Simulation summary

Crystal	Case	Method	Remark	Integrated IR absorption intensity per cell, summed over both in-plane polarisations [km/mol]
α-cristobalite SiO2(101) with 4.9 single silanols per nm²	band of the bend of OH bonded to Ta (mixed with the antisymmetric Ta-O stretch of OH bonded to Ta; the 3rd highest in wavenumber of 3 such; one mode per cell) at the reacting site before the step Ta-O-H* + HfCl4 → Ta-O-HfCl3* + HCl (earlier: TaCl5 binds at O-H and loses Cl as HCl, then H2O replaces the grafted group's Cl with OH, releasing HCl (four times)), 1.6 nm² cell	DFT (PBEsol)	not checked against measurements; rough, from few k-points	79